Computed values

Compound; Space group; Case; Theory; Remark; Equilibrium activation energy of diffusion by Hf vacancies, from its most stable site (Hf-rich) [eV]; Equilibrium activation energy of diffusion by Hf vacancies, from its most stable site (N-rich) [eV]
hafnium(III) nitride; Fm-3m; chromium impurity atoms dissolved, rich limits set by the pure elements or spontaneous vacancies, ignoring other compounds; optB86b-vdW on r²SCAN geometries; the same calculation in r2SCAN missed its lab check; 4.84; 3.18